Calculated properties

hybrid DFT (HSE06) predicts that KNaSr2Cl6 (space group R3) (+2.25% uniaxial strain along [11-20], other dimensions held) has a calculated minimum direct band gap of 6.572 eV, an energy difference ΔE with respect to the unstrained lattice of 1.274 meV atom⁻¹ and a uniaxial stress σ (positive in tension) of 0.735 GPa.